According to r2SCAN+rVV10, Mg substituting for Mn in CsMnTe2 [P-1] (1 in 8) (remark: doubtful: it includes the strain energy of another functional's geometry) has a substitution energy E_sub of -0.2 eV. At the r2SCAN+rVV10 level, O on the C site (O_{C}) in TaMo₄CN₄ [P3m1, no. 156] (1 in 4) shows a substitution energy E_sub of -0.5 eV. At the GGA-PBEsol level, As substituting for C in YAlCO [P63mc] (1 in 8) shows a substitution energy E_sub of 0.2 eV. At the BEEF-vdW level, In on the Sn site (In_{Sn}) in ordered Ti₂CGe₀.₅Sn₀.₅ [P6̄m2, no. 187] (1 in 4) shows a substitution energy E_sub of 0.1 eV. According to r²SCAN, Pb substituting for In in Y6PtIn2 [P-62m] (1 in 6) has a substitution energy E_sub of -0.4 eV. At the HSE level, As substituting for N in UN2 [Fm-3m] (1 in 32) shows a substitution energy E_sub of 4.8 eV. At the HSE level, Ti substituting for Ta in HfTa2Nb2C5 [R-3m] (1 in 8) shows a substitution energy E_sub of -0.8 eV. At the vdW-DF-cx level, La on the Ti site (La_{Ti}) in delta′-dititanium nitride (1 in 20) (remark: doubtful: it includes the strain energy of another functional's geometry) shows a substitution energy E_sub of 3.2 eV. According to r2SCAN+D3(BJ)-ATM, As on the N site (As_{N}) in RbVN₂ [Fd3̄m, no. 227] (1 in 16) (remark: doubtful: the cell's symmetry or starting geometry may have kept it from a lower structure) has a substitution energy E_sub of 2.1 eV. According to HSE, As on the Ge site (As_{Ge}) (next to 1 Ge and 3 Sn) in Sn₅Ge₇ [P3, no. 143] (1 in 21) (remark: doubtful) has a substitution energy E_sub of 0.1 eV. At the PET-OMAD-S (machine-learned potential) level, Ga on the Cd site (Ga_{Cd}) (next to 1 S and 3 Te) in ordered Cd₀.₃₇₅Zn₀.₆₂₅S₀.₂₅Te₀.₇₅ [Cm, no. 8] (1 in 6) shows a substitution energy E_sub of 0.2 eV. At the PET-MAD-S 1.6 (machine-learned potential) level, Al on the Ge site (Al_{Ge}) (site 2 of 7) in Ge₇SSe₃Te₃ [Cm, no. 8] (1 in 28) shows a substitution energy E_sub of -0.7 eV. At the BEEF-vdW level, Zn substituting for As in LaPdAs [P63/mmc] (1 in 8) (remark: doubtful: it includes the strain energy of another functional's geometry) shows a substitution energy E_sub of 2.1 eV. According to r²SCAN, Sb on the As site (Sb_{As}) (site 4 of 4) in InGa₆As₇ [Imm2, no. 44] (1 in 14) has a substitution energy E_sub of 0.6 eV. At the HSE level, Ta on the Nb site (Ta_{Nb}) (site 3 of 7) in Ti₃Nb₁₃ [Amm2, no. 38] (1 in 26) (remark: doubtful: the cells may differ in a second way, such as a distortion that only some of them made, so their differences needn't come from the stated change) shows a substitution energy E_sub of -0.1 eV. At the MACE-MPA-0 (machine-learned potential) level, Cd on the In site (Cd_{In}) (site 2 of 3) in Hf₆In₅Sb [Cmmm, no. 65] (1 in 15) shows a substitution energy E_sub of 0.2 eV.